Calculated properties

With r2SCAN+rVV10, we obtain for Ag2S2SiTe [Imm2] an E_f of -0.31 eV atom⁻¹.